Calculated properties

- BaF2(111) on top of BaS(100): r²SCAN+rVV10 with HSE06 band edges valence-band offset (film minus the substrate) -4.12 eV, conduction-band offset (film minus the substrate) 1.65 eV
- ZnO(10-10) on top of Cu2HgSiSe4(110): r²SCAN+rVV10 with HSE06 band edges valence-band offset (film minus the substrate) -1.37 eV, conduction-band offset (film minus the substrate) 0.114 eV
- AgInSe2(110) on top of Hf2N2S(01-11): r²SCAN+rVV10 with HSE06 band edges valence-band offset (film minus the substrate) -0.188 eV, conduction-band offset (film minus the substrate) -1.06 eV
- InGaN2(110) [wurtzite (10-10)] on top of K2PtCl4(201): r²SCAN+rVV10 with HSE06 band edges valence-band offset (film minus the substrate) 1.37 eV, conduction-band offset (film minus the substrate) -0.111 eV
- BaF2(110) on top of tetragonal ZrO2(100), coincidence cell 2: r²SCAN+rVV10 with HSE06 band edges valence-band offset (film minus the substrate) -2.21 eV, conduction-band offset (film minus the substrate) 0.934 eV
- ZrSiO4(110) on top of RbHoSe2(10-14): r²SCAN+rVV10 with HSE06 band edges (remark: 4f levels left out) valence-band offset (film minus the substrate) -3.73 eV, conduction-band offset (film minus the substrate) 0.194 eV
- LiCl(100) on top of monoclinic BiVO4(010): r²SCAN+rVV10 with HSE06 band edges valence-band offset (film minus the substrate) -0.0605 eV, conduction-band offset (film minus the substrate) 4.69 eV
- ZrS2(0001) on top of SnS2(0001): r²SCAN+rVV10 with HSE06 band edges valence-band offset (film minus the substrate) 0.445 eV, conduction-band offset (film minus the substrate) -0.167 eV
- BaO(100) on top of WS2(0001): r²SCAN+rVV10 with HSE06 band edges valence-band offset (film minus the substrate) 0.311 eV, conduction-band offset (film minus the substrate) 2.03 eV
- I-42d AgInTe2(110) on F-43m CdTe(110): r²SCAN+rVV10 with HSE06 band edges valence-band offset (film minus the substrate) 0.271 eV, conduction-band offset (film minus the substrate) -0.224 eV
- KMgF3(100) on top of Sr2TiO4(001), coincidence cell 2: r²SCAN+rVV10 with HSE06 band edges valence-band offset (film minus the substrate) -3.67 eV, conduction-band offset (film minus the substrate) 2.60 eV
- AgAuF4(110) on top of BaNb2O6(010): r²SCAN+rVV10 with HSE06 band edges valence-band offset (film minus the substrate) 0.111 eV, conduction-band offset (film minus the substrate) -1.93 eV
- SrF2(110) on top of InP(110): r²SCAN+rVV10 with HSE06 band edges valence-band offset (film minus the substrate) -5.02 eV, conduction-band offset (film minus the substrate) 2.67 eV; vs experimental value: the interface of SrF2 with InP: valence band offset = 6.4 eV (in size, (001) face, photoemission), conduction band offset = 3.46 eV (in size, (001) face, photoemission)
- PbTe(100) on top of RuSi(110), coincidence cell 3: r²SCAN+rVV10 with HSE06 band edges valence-band offset (film minus the substrate) -0.728 eV, conduction-band offset (film minus the substrate) -1.04 eV
- MgO(100) on top of CsF(100): r²SCAN+rVV10 with HSE06 band edges valence-band offset (film minus the substrate) 3.01 eV, conduction-band offset (film minus the substrate) 2.36 eV
- ZnTe(110) on top of Tl2O(0001): r²SCAN+rVV10 with HSE06 band edges valence-band offset (film minus the substrate) -0.272 eV, conduction-band offset (film minus the substrate) 0.799 eV
- BaB2Se6(001) on top of tetragonal BaTiO3(110): r²SCAN+rVV10 with HSE06 band edges valence-band offset (film minus the substrate) 1.81 eV, conduction-band offset (film minus the substrate) 1.11 eV
- cubic CdS(110) on top of Bi2O2Te(103): r²SCAN+rVV10 with HSE06 band edges valence-band offset (film minus the substrate) -1.10 eV, conduction-band offset (film minus the substrate) 0.808 eV
- ZnTe(110) on top of InI(010): r²SCAN+rVV10 with HSE06 band edges valence-band offset (film minus the substrate) -0.366 eV, conduction-band offset (film minus the substrate) 0.252 eV
- Li2S(110) on top of InGaP2(112) [zincblende (110)]: r²SCAN+rVV10 with HSE06 band edges valence-band offset (film minus the substrate) -1.78 eV, conduction-band offset (film minus the substrate) 0.766 eV
- NaI(110) on top of RuTe2(110), coincidence cell 2: r²SCAN+rVV10 with HSE06 band edges valence-band offset (film minus the substrate) -1.45 eV, conduction-band offset (film minus the substrate) 2.32 eV
- GdGaO3(001) on top of Si(110): r²SCAN+rVV10 with HSE06 band edges (remark: 4f levels left out) valence-band offset (film minus the substrate) -3.86 eV, conduction-band offset (film minus the substrate) 0.847 eV
- KF(100) on top of YTaO4(001): r²SCAN+rVV10 with HSE06 band edges valence-band offset (film minus the substrate) -1.88 eV, conduction-band offset (film minus the substrate) 0.891 eV
- Fm-3m CaSe(100) on P212121 BaGeO3(001): r²SCAN+rVV10 with HSE06 band edges valence-band offset (film minus the substrate) 2.58 eV, conduction-band offset (film minus the substrate) -0.0751 eV
- SrTiO3(110) on top of La2TiO5(100), coincidence cell 3: r²SCAN+rVV10 with HSE06 band edges valence-band offset (film minus the substrate) 0.266 eV, conduction-band offset (film minus the substrate) -1.49 eV
- TiO2(100) [P42/mnm] on top of ZnSiO3(110), coincidence cell 2: r²SCAN+rVV10 with HSE06 band edges valence-band offset (film minus the substrate) 0.690 eV, conduction-band offset (film minus the substrate) -1.49 eV
- SrF2(110) on top of Cu2CdSnS4(001): r²SCAN+rVV10 with HSE06 band edges valence-band offset (film minus the substrate) -3.91 eV, conduction-band offset (film minus the substrate) 4.09 eV
- NaBr(100) on top of cubic CdSe(110): r²SCAN+rVV10 with HSE06 band edges valence-band offset (film minus the substrate) -1.56 eV, conduction-band offset (film minus the substrate) 2.38 eV
- Fm-3m CsF(110) on Immm RbO(001): r²SCAN+rVV10 with HSE06 band edges valence-band offset (film minus the substrate) -4.02 eV, conduction-band offset (film minus the substrate) -0.169 eV
- LiCl(100) on top of MgTi2O5(110): r²SCAN+rVV10 with HSE06 band edges valence-band offset (film minus the substrate) -0.196 eV, conduction-band offset (film minus the substrate) 3.25 eV
- NaCl(100) on top of Sr2NI(11-20), coincidence cell 2: r²SCAN+rVV10 with HSE06 band edges valence-band offset (film minus the substrate) -3.60 eV, conduction-band offset (film minus the substrate) 0.286 eV
- CdTe(110) on top of SrAl4O7(001): r²SCAN+rVV10 with HSE06 band edges valence-band offset (film minus the substrate) 2.31 eV, conduction-band offset (film minus the substrate) -1.99 eV